Simulation summary

## bare Si(100) in the p(2×2) buckled-dimer reconstruction, surface Si atom (bonded to 3 Si, and to Si of the adsorbate; 0.4 Å below the adsorbate-free surface's top heavy atom) beside intact adsorbed SiH2(NMe2)2, adsorbate coverage of 0.85 per nm²
PBEsol ΔSCF on r2SCAN+rVV10 geometries results
remark: its lab check passed, but had no case like this; partly dissociated, with a bond stretched by over 18%
core-level Si 2p3/2 binding energy (from the vacuum level of the adsorbate-free surface, calibrated to one measured line): 104.28 eV
core-level Si 2p3/2 binding-energy shift (relative to the substrate's own line): -0.06 eV

## α-cristobalite SiO2(101) with 4.9 single silanols per nm², surface Si atom (bonded to 4 O, and to N of the adsorbate; 1.2 Å below the adsorbate-free surface's top heavy atom) beside the adsorbed product of the step O-Hf(NEtMe)3* + N2H4 → O-Hf(NEtMe)2(NHNH2)* + HNEtMe (earlier: Hf(NEtMe)4 binds at O-H and loses NEtMe as HNEtMe), coverage 0.61 per nm²
r2SCAN ΔSCF on r2SCAN+rVV10 geometries results
remark: its lab check passed, but had no case like this; the product may have lower forms
core-level Si 2p3/2 binding energy (from the vacuum level of the adsorbate-free surface, calibrated to one measured line): 108.69 eV
core-level Si 2p3/2 binding-energy shift (relative to the substrate's own line): 0.05 eV
initial-state part of the Si 2p3/2 shift (relative to the substrate's own line): 0.33 eV
final-state (screening) part of the Si 2p3/2 shift (relative to the substrate's own line): -0.28 eV